According to DFT-PBE, Al4P2AsSb (Amm2) (remark: doubtful) has a mean electronic relative permittivity of 9.541 and a long-wavelength refractive index (mean over directions) of 3.089.

According to DFT-PBE, CdI2-type silicon disulfide has a mean electronic relative permittivity of 7.100 and a long-wavelength refractive index (mean over directions) of 2.665.

According to DFT-PBEsol, VCoSi (F-43m) (-3% biaxial strain in the (001) plane, other dimensions held) (remark: doubtful) has a mean electronic relative permittivity of 27.60 and a long-wavelength refractive index (mean over directions) of 5.253.

According to DFT-PBEsol, La₂S₂Te (I4/mmm) (pressurized to 6 GPa) (remark: doubtful) has a mean electronic relative permittivity of 10.94 and a long-wavelength refractive index (mean over directions) of 3.307.